Simulation summary

[r²SCAN+SOC] Ir3Rh intermetallic [C2/m, no. 12], neutral Ir vacancy (site 2 of 3), 32 atoms per supercell: DOS near E_F (about ±0.4 eV) = 1.004 states/eV per atom
[r2SCAN meta-GGA] zirconium copper silicide (Zr2CuSi4) [Cmcm, no. 63], (0 0 1) surface plane, film thickness 7.3 Å: avg. NN distance r_NN = 2.471 Å, distance between the top and bottom atomic planes of the slab = 5.746 Å, shortest interatomic distance d_min = 2.240 Å
[HSE06 hybrid DFT] InAl2Sb3 [Pm], neutral Al vacancy (site 3 of 4), 24-atom cell: calculated widest gap in the density of states around E_F = 0.947 eV, calculated highest occupied to lowest unoccupied eigenvalue gap = 0.000 eV
[r2SCAN meta-GGA] titanium tin carbide (Ti3SnC) [Cmcm, no. 63], neutral Sn antisite on the C site, 30-atom supercell, referenced to the pure elements: E_f = 6.74 eV
[r2SCAN meta-GGA] LaTi2Ir2 intermetallic [I4/mmm, no. 139], neutral Ir vacancy, 25 atoms per supercell: DOS near E_F (about ±0.4 eV) = 0.935 states/eV per atom
[HSE06 hybrid DFT] Co5Ag3 [P3m1] (remark: doubtful: the cells may be in different spin or electronic states, so their differences needn't come from the stated change): DOS near E_F (about ±0.4 eV) = 0.309 states/eV per atom, spin polarisation in the vicinity of the Fermi level = -25.18 %, maximum local spin moment = 2.297 Bohr magnetons
[r2SCAN meta-GGA] ordered Hg0.4Zn0.6Se0.2Te0.8 (11-20) [R3m, no. 160], film thickness 6.5 Å: ionization potential = 5.42 eV
[DFT (PBEsol)] iron nickel silicide (Fe3NiSi4) [R3, no. 146]: DOS near E_F (about ±0.4 eV) = 0.613 states/eV per atom, spin polarisation in the vicinity of the Fermi level = -34.25 %, maximum local spin moment = 0.652 Bohr magnetons
[r2SCAN meta-GGA] indium gold antimonide (InAu2Sb) [Pm, no. 6], Cd incorporated on the In sublattice, on 1 of 8 sublattice sites: substitution energy = 0.17 eV
[WC] gold indium bismuth antimonide (Au9In3Bi2Sb) [R3, no. 146]: DOS near E_F (about ±0.4 eV) = 0.336 states/eV per atom
[PET-OMAD-S (machine-learned potential)] Ru2BaBP (1 0 0) [I4mm, no. 107], film thickness 6.0 Å: surface energy γ = 1.81 J/m2
[N12] strontium tantalum titanium oxide (Sr3TaTi2O9) [P-3m1, no. 164], neutral Ta antisite on the Sr site (site 1 of 2), 45 atoms per supercell: DOS near E_F (about ±0.4 eV) = 0.252 states/eV per atom
[r2SCAN meta-GGA] cobalt chromium telluride (CoCr2Te4), (001) slab, with a thickness of about 12 Å, orientation given in the ordered crystal's own axes: work function Φ = 4.76 eV
[HISS] scandium titanium platinum nitride (ScTi2PtN) [I4/mcm, no. 140], (1 0 0) surface plane, film thickness 11.4 Å: calculated band gap = 0.00 eV
[r2SCAN meta-GGA] TaCo4Cu [F-43m], Fe substituting for Cu, 1 in 4: substitution energy = -0.38 eV
[HSE06 hybrid DFT] TaPd2Zn intermetallic [P4/mmm, no. 123]: calculated band gap = 0.00 eV